Simulation summary

Calculations on Ge/Si0.3125Ge0.6875 on Si0.25Ge0.75(110) with HSE06 + SOC yield a conduction band discontinuity ΔE_c (positive if higher in Si₀.₃₁₂₅Ge₀.₆₈₇₅) of 0.00537 eV, a valence band discontinuity ΔE_v (positive if higher in Ge) of 0.305 eV, a theoretical bandgap of Ge of 0.646 eV and a theoretical bandgap of Si₀.₃₁₂₅Ge₀.₆₈₇₅ of 0.956 eV. With HSE06 + SOC, we obtain for GaAs/In0.1875Al0.25Ga0.5625As0.4375P0.5625 on In0.1875Al0.25Ga0.5625As0.4375P0.5625(001) a conduction band discontinuity ΔE_c (positive if higher in In₀.₁₈₇₅Al₀.₂₅Ga₀.₅₆₂₅As₀.₄₃₇₅P₀.₅₆₂₅) of 0.259 eV, a valence band discontinuity ΔE_v (positive if higher in GaAs) of 0.390 eV, a theoretical bandgap of GaAs of 1.34 eV and a theoretical bandgap of In₀.₁₈₇₅Al₀.₂₅Ga₀.₅₆₂₅As₀.₄₃₇₅P₀.₅₆₂₅ of 1.99 eV.